DFT results

| formula | space group | functional | theoretical band gap [eV] |
|---|---|---|---|
| CdTiSeO6 | P312 | HSE06 | 3.30 |